DFT results

- W (110), bare, reaction Hf(OiPr)4 → Hf(OiPr)3* + OiPr* (Hf(OiPr)4 = tetraisopropoxohafnium) at a full inhibitor layer of aniline (bound by aniline → C6H6N* + ½ H2; 2.0 per nm²), less one molecule per cell,, 1.48 nm² surface unit cell, gas-phase pressure of 10 Pa: transition-state theory on optB88-vdW//r2SCAN+rVV10 (remark: not checked against measurements; an unconfirmed saddle; with estimated vibrations) Arrhenius activation energy at 250 °C, relative to the adsorbed state 0.64 eV, lg(k/s⁻¹) for the reaction starting from the adsorbed state, 250 °C 6.9, log10 k_r (reverse reaction, k_r in s⁻¹) at 250 °C 12.4, log10(forward TOF / s⁻¹) at 250 °C, without the back reaction 4.1
- Si–Si scission by aqueous HF/H3O⁺ in Si(SiH3)2(OH)-SiH3 (Si cluster model), associative reaction path, 1 M etchant as a preformed complex, 3 added explicit waters: ωB97M-V/SMD//B3LYP-D4 (remark: this method missed its lab check; a structure keeps a stray imaginary mode) electronic energy of the product complex relative to the isolated reactants -143.4 kJ/mol
- an adlayer of NH3 on Si-terminated hexagonal MoSi2(10-11), 1.07 nm² cell: harmonic free energies on RPBE//rev-vdW-DF2 (remark: not checked against measurements; rough, and ignores reactions) coverage in equilibrium with 10 Pa of NH3 at 200 °C 0.0 per nm², coverage in equilibrium with 10 Pa of NH3 at 300 °C 0.0 per nm², coverage in equilibrium with 10 Pa of NH3 at 400 °C 0.0 per nm²
- amorphous InGaZnO4 (cooled at 270 K/ps), O atom (neighbours Ga at 1.86 Å (which has 4 O), Zn at 1.95 Å (4 O), In at 2.09 Å (4 O)), defect-free, quenched sample 2: LAK ΔSCF on r2SCAN geometries (remark: not checked against measurements; a learned potential made the glass) O 1s core-level shift (CLS) from the mean O binding energy in the pristine film 0.58 eV
- amorphous 1:1:4 indium-gallium-zinc oxide, O atom (of a hydroxyl; neighbours Zn at 1.98 Å (which has 4 O), In at 2.06 Å (5 O); H at 0.985 Å; 0.99 Å from the defect) at interstitial H (charge +1; as a hydroxyl; nearest metals Zn at 2.3 Å, Ga at 2.5 Å, Zn at 2.5 Å, In at 2.6 Å and Zn at 2.9 Å): r2SCAN with a full core hole (remark: such values missed their lab check; a learned potential made the glass; includes a lasting rearrangement of the glass) O K-edge XAS onset shift vs. the same atom in the defect-free structure 1.53 eV, defect-induced shift of the same atom's O K-edge absorption centroid 1.16 eV
- gas-phase reaction Se(NEt2)2 + NH3 → Se(NH2)(NEt2) + HNEt2: ωB97M(2)//PBE0-D3(BJ) (remark: not checked against measurements) ΔH_rxn at 298 K 13.8 kJ/mol
- elementary step CCHC(C)CH(C)O* + * → CCHC(C)CHC* + O* on Ru(10-11): r2SCAN+rVV10//rev-vdW-DF2 (remark: not checked against measurements) energy of reaction with all species adsorbed separately -1.80 eV
- cubic ZnTe (F-43m), interstitial Ru atom (Ru_i): r2SCAN+rVV10 nearest-neighbour Ru–Zn distance, charge state +2 2.76 Å, nearest-neighbour Ru–Zn distance, charge state 0 2.64 Å, nearest-neighbour Ru–Zn distance, charge state -2 2.43 Å
- In-doped wurtzite AlN with In on 8.33% of cation sites, 0 GPa, Al44In4N48 quasirandom supercell, single configuration, one polar domain: DFT (LDA) (remark: not checked against measurements) C11 376 GPa, C12 140 GPa, C13 111 GPa, C33 362 GPa, C44 107 GPa
- Li/Hf co-substituted wurtzite GaN with cation-site fractions of 4.17% Li and 8.33% Hf, 0 GPa, Ga42Hf4Li2N48 quasirandom supercell, single configuration, one polar domain: DFT-r2SCAN (remark: not checked against measurements) 33 component of the piezoelectric stress tensor e 0.95 C/m2, 31 component of the piezoelectric stress tensor e -0.42 C/m2, 15 component of the piezoelectric stress tensor e -0.26 C/m2, piezoelectric stress constant e31,f of a clamped thin film -0.71 C/m2
- gas-phase dissociation ZnMeEt⁺ → ZnMe + C2H5⁺: ωB97M-V//ωB97X-D3(BJ) (remark: not checked against measurements) 0 K dissociation energy 2.41 eV
- amorphous ternary oxide containing indium and zinc in a mole ratio of 1 to 1, H atom (of a hydroxyl; nearest O at 0.997 and 1.60 Å; its O has Zn at 2.01 Å (which has 4 O), In at 2.15 Å (5 O), In at 2.23 Å (7 O)) at interstitial H (charge -1; as a hydroxyl; nearest metals Zn at 2.4 Å, Zn at 2.5 Å, In at 2.5 Å, In at 2.6 Å and In at 2.7 Å): HSE06 on r2SCAN geometries (remark: such values missed their lab check, which had only other elements; a learned potential made the glass; it may ionize in a larger cell; metals trap two of the electrons, and in HSE06 such forms are almost never as stable as charge +1; includes a lasting rearrangement of the glass) C_Q(²H) 0.191 MHz, EFG asymmetry parameter η 0.04